crystal & space group & case & method & remark & result \\
\hline
hexagonal CeV2 & P6/mmm & at the lattice parameters of LuV2 & AM05 & - & density of states within about 0.2 eV of the Fermi level 2.397 states/eV per atom; mean Fermi velocity 1.944 10⁵ m/s; spin polarisation near the Fermi level 9.22 %; largest spin moment on one atom 0.243 μB \\
orthorhombic Al4N2AsSb & Pmm2 & - & r2SCAN & - & density of states within about 0.2 eV of the Fermi level 0.193 states/eV per atom \\
tetragonal Hf4ZrN4 & I4/m & - & optB88-vdW & doubtful: it includes the strain energy of another functional's geometry & formation energy -1.9 eV per atom \\
trigonal SnAs4Se7 & P-3m1 & - & optB88-vdW & - & formation energy -0.2 eV per atom \\